DFT results

formula & system & theory & remark & binding energy (positive if bound) relative to 4 separate atoms of interstitial H 6.6 Å into the Si0.75Ge0.25 (Fermi level at mid-gap of Si0.75Ge0.25) [eV] & binding energy (positive if bound) relative to 4 separate atoms of interstitial H 6.6 Å into the Si0.75Ge0.25 (Fermi level at the CBM of Si0.75Ge0.25) [eV] \\
\hline
Si vacancy with added 4 H near the interface of HfO2/SiO2 on Si0.75Ge0.25(001) strained to Si & 3.1 Å into the Si0.75Ge0.25 from interface 1, the upper (001) face of Si0.75Ge0.25 against SiO2 & HSE & one site in one model; the defect moves or rebonds away from this site; not checked against measurements & 9.25 & 6.85 \\